* (11-20)-oriented hexagonal Ga₂Pd₄LaCa surface (space group P-6m2, No. 187), 8.7 Å thick film: r2SCAN meta-GGA workfunction 3.6 eV